We ran r2SCAN on ZnInAsSe [I212121, No. 24] and found that its B_0 is 59 GPa.
When CaCr4C4 [I4/m, No. 87] is calculated with r2SCAN+rVV10, the B_0 is 193 GPa.
When ThRu2B2 [Fddd, No. 70] is calculated with PBEsol, the B_0 is 208 GPa.
We ran r2SCAN on ZrOsSi [P-62m, No. 189] and found that its B_0 is 225 GPa.
We ran r2SCAN on NiAuSn2 [P-3m1, No. 164] and found that its B_0 is 110 GPa.
We ran r2SCAN on K2MgHfO4 [P2/m] and found that its B_0 is 103 GPa.
When NaGdF4 [P1] is calculated with r2SCAN, the B_0 is 81 GPa.
We ran r2SCAN on CrHf15O32 [Cm, No. 8] and found that its B_0 is 245 GPa.
We ran r2SCAN+U on nickel(II) orthosilicate [Fd-3m, No. 227] and found that its B_0 is 224 GPa. Measurements on it find a bulk modulus of 214 GPa (γ (spinel), 298 K, isothermal).
When CaHf2P3 [P63/mmc, No. 194] is calculated with r2SCAN, the B_0 is 103 GPa.
We ran r2SCAN on La2MgO4 [Cmce, No. 64] and found that its B_0 is 129 GPa.
We ran r2SCAN on Ni2As [P-62m, No. 189] and found that its B_0 is 176 GPa.